HSE06 on r²SCAN geometries predicts that an extra Zn atom in amorphous Al2SiO5 (mean over cells' lowest sites) (remark: not checked against measurements; a learned potential made the glass) has a transition level above valence band (+2/0) of 3.67 eV. DD-r²SCAN gives Be on Si's site in α-quartz SiO2 (space group P3221) (net spin 1 μB at charge +1 and 0 μB at charge 0) (remark: the same atoms are lower as another defect; the spin is unsure) a transition level above valence band (+1/0) of 2.31 eV and a transition level below conduction band (+1/0) of 8.27 eV. r²SCAN+rVV10 gives NH2_S defect in free-standing single-layer 2H-WS2 (remark: such values missed their lab check) a transition level above valence band (+1/0) of 1.00 eV, a transition level below conduction band (+1/0) of 0.97 eV, a transition level relative to the vacuum level (+1/0) of -4.95 eV, a transition level above valence band (0/-1) of 1.98 eV, a transition level below conduction band (0/-1) of -0.01 eV and a transition level relative to the vacuum level (0/-1) of -3.97 eV. r²SCAN+rVV10 on r²SCAN geometries gives an isolated Mg atom dissolved in a-SiOₓ of composition x = 1.5 (averaged over the lowest-energy site in each cell) (remark: not checked against measurements; the glass is a bond-switching model) a transition level above valence band (+2/+1) of 1.21 eV and a transition level above valence band (+1/0) of 1.28 eV. DD-r²SCAN gives interstitial iridium (Ir_i) in α-Al2O3 (space group R-3c, No. 167) (net spin moment: 0 μB for charge +1, 1 μB for charge 0) (remark: one charge is never the lowest (negative U)) a transition level above valence band (+1/0) of 6.51 eV and a transition level below conduction band (+1/0) of 3.64 eV. DD-RSH-CAM gives interstitial hydrogen (H_i) in 2H-MoSe2 (remark: not checked against measurements) a transition level above valence band (+1/0) of 0.91 eV and a transition level below conduction band (+1/0) of 0.48 eV. DD-r²SCAN predicts that C on Ge's site next to a vacancy of Ge in diamond-cubic Ge (space group Fd-3m) (net spin 1 μB at charge -1 and 2 μB at charge -2) (remark: the spin is unsure; depends on the cell's size) has a transition level above valence band (-1/-2) of 0.37 eV and a transition level below conduction band (-1/-2) of 0.34 eV. DD-PBE0 on r²SCAN geometries predicts that interstitially incorporated Mo in amorphous Si4O5N2 (averaged over the lowest-energy site in each cell) (remark: not checked against measurements; a learned potential made the glass) has a transition level above valence band (+3/+2) of 1.34 eV and a transition level above valence band (+2/0) of 3.36 eV.